Calculated properties

* tetragonal Ti2NbC2N in I4mm, neutral C_i, 30-atom cell, from the pure elements: PET-OMat-S (machine-learned potential) E_f 4.54 eV
* monoclinic Y3Ag2Si4 (yttrium silver silicide) in C2/m, neutral V_Ag, 27-atom cell, from the pure elements: hybrid DFT (HSE06) (remark: doubtful: it includes the strain energy of another functional's geometry) E_f 0.82 eV
* Pt2PdAu9 in P4/mmm, neutral Au vacancy (site 1 of 4), 24-atom cell, from the pure elements: TM (remark: doubtful: it includes the strain energy of another functional's geometry) E_f 1.50 eV
* WPt12 in Im-3, neutral H interstitial, 26-atom cell, W-rich: WC (remark: doubtful: it includes the strain energy of another functional's geometry) E_f -0.20 eV